According to r2SCAN+rVV10, a Si atom (bonded to 3 H and N, and to 2 Mo of the surface) of intact adsorbed SiH3(NMe2) on bare Mo(110) surface (coverage 0.89 per nm²) (remark: at best metastable, as a reacted form is lower) has a shortest bond length Si-H of 1.49 Å, a longest bond length Si-H of 1.71 Å, a bond length Si-N of 1.84 Å, a bond length Si-Mo (to the surface) of 2.54 Å and a height above the adsorbate-free surface's top heavy atom of 2.0 Å.
According to r2SCAN+rVV10, a Si atom (bonded to 3 H and N) of intact adsorbed SiH3(NiPr2) on clean Ge(100)-p(2×2) with buckled dimers (coverage 0.78 per nm²) has a shortest bond length Si-H of 1.47 Å, a longest bond length Si-H of 1.57 Å, a bond length Si-N of 1.69 Å and a height above the adsorbate-free surface's top heavy atom of 2.4 Å.
According to r2SCAN+rVV10, a Si atom (bonded to 3 H and Cl, and to O of the surface) of intact adsorbed SiH3Cl on a-HfO₂ with OH coverage of 6.7 nm⁻² (coverage 0.84 per nm²) (remark: one small patch, and a learned potential made the glass; at best metastable, as a reacted form is lower) has a shortest bond length Si-H of 1.46 Å, a longest bond length Si-H of 1.50 Å, a bond length Si-Cl of 2.28 Å, a bond length Si-O (to the surface) of 1.87 Å and a height above the adsorbate-free surface's top heavy atom of -1.6 Å.